crystal; case; theory; local magnetic moment in the atomic spheres of the Mo at 15.27 fs [μ_B]; local magnetic moment in the atomic spheres of the Mo at 31.71 fs [μ_B]; local magnetic moment in the atomic spheres of the Mo at 48.55 fs [μ_B]; local magnetic moment in the atomic spheres of the Mo at 68.2 fs [μ_B]; local magnetic moment in the atomic spheres of the Mo at 93.46 fs [μ_B]; local magnetic moment in the atomic spheres of the Mo at 127.15 fs [μ_B]
initially bare Mo(100), then modified (added N: 1.3 per nm²); recoil ejection of Mo from the surface, kick along the outward normal to the Mo atom, which has 9 Mo-Mo and 1 Mo-N bonds to the surface and lies 0.60 Å below the highest atom, 0.79 nm² cell at 0 K, one trajectory after a recoil of 6.792 eV; r2SCAN molecular dynamics; 1.74; 3.09; 3.72; 4.08; 4.30; 4.43